Computed values

| Compound | Space group | Case | Theory | Calculated minimum direct band gap [eV] |
|---|---|---|---|---|
| monoclinic F6In2Ti | C2/m | +4.5% shear deformation between [001] and [010] | TPSSh | 2.193 |